Calculations on Ag₂Y₂MgTe₅ (No. 160) with HSE06 yield a calculated band gap of 1.6 eV.